{"formula": "tetragonal Hf3C2N", "sg": "No. 139", "xc": "DFT (PBEsol)", "K_0 [GPa]": 268}
{"formula": "orthorhombic HgZn2S2Se", "sg": "No. 44", "xc": "DFT (PBEsol)", "K_0 [GPa]": 68}
{"formula": "tetragonal BeCu2Cl4", "sg": "No. 121", "xc": "PET-OMat-S+D3(BJ) (machine-learned potential)", "K_0 [GPa]": 35}
{"formula": "Sr2EuCaMg2", "sg": "I4/mmm", "xc": "DFT (PBEsol)", "remark": "not the ground state", "K_0 [GPa]": 19}